Simulation summary

r²SCAN predicts that Au7Ga3 (space group #186) has a mean Bader charge (Au) of -0.33 e and a mean Bader charge (Ga) of 0.76 e.
r²SCAN gives Sc4AuZn3 (space group #123) a unscreened plasma energy of free electrons of 4.09 eV, a least unscreened plasma energy over polarisations of 3.53 eV, a lowest plasmon of 12.97 eV, a plasmonic quality −ε1/ε2 at 633 nm of 0.04, a sunlight absorbed by an opaque piece of 47 % and a daylight through a 10 nm film of 34 %.
r²SCAN predicts that Pt3Cu2Ga (space group #65) has a permittivity at 633 nm (ε1) of -4.2 and a permittivity at 633 nm (ε2) of 18.
r²SCAN predicts that Sc4GeC2S (space group P-6m2) has a mean Bader basin volume (Sc) of 10.1 Å³, a mean Bader basin volume (Ge) of 29.4 Å³, a mean Bader basin volume (C) of 17.9 Å³ and a mean Bader basin volume (S) of 22.9 Å³.